DFT results

r²SCAN0 run on Si3U (Pm-3m) (remark: in its own antiferromagnetic order) finished: net spin moment = 0.00 μ_B/atom